Simulation summary

crystal; space group; system; functional; result
MgPdAs; I4/mmm; (112) surface; DFT (r2SCAN); surface energy 0.46 J/m2
MgSc4N4; I4/mmm; spin-orbit: if heavy; phonons alone in r2SCAN, at 300 K; "phonon-limited resistivity at 300 K in r2SCAN, with any correction for spin-orbit coupling 45.98 μΩ cm; mean free path of electrons at 300 K in r2SCAN, with any correction for spin-orbit coupling 19.8 nm"
Bi2 O7 Se2; P4_2/ncm, No. 138; -; DFT (r2SCAN); electronic permittivity by r2SCAN 5.17
BeB7As7Te; Pmm2; (001) surface; DFT (r2SCAN); surface energy 0.78 J/m2
Os1 Re2 Ti2 W3; R-3m, No. 166; -; DFT (r2SCAN); energy of formation -0.34 eV/atom
As3 Cs2 P4 Tl1; Pnma, No. 62; -; DD-r2SCANH with spin-orbit coupling; excess of the least direct gap over the band gap by DD-r2SCANH 0.18 eV
Cl1 I1 Sn1; Pmn2_1, No. 31; carriers: electrons; HSE06 with spin-orbit coupling where it matters, over all directions; mean electron mass 0.72 m_e
Bi3 Lu1 Sr3; P2_13, No. 198; temperature: 600, bands: hse06, carriers: electrons, doping: 19; r2SCAN's bands fitted to HSE06's (with spin-orbit coupling); band gap of the bands used, in HSE06 with spin-orbit coupling 0.43 eV